Compound  System  Theory  Remark  Peak energy of the O K-edge absorption (5th of 5 peaks) [eV]
a-Ga-Zn-O (cation ratio Ga:Zn = 2:1)  O atom (neighbours Ga at 1.87 Å (which has 5 O), Zn at 1.87 Å (3 O), Zn at 1.93 Å (4 O)), melt-quench model no. 2, without defects, 1 eV smearing, energy calibration from the experimental ZnO peak position  r²SCAN with half a core hole  such values missed their lab check; a learned potential made the glass  547.1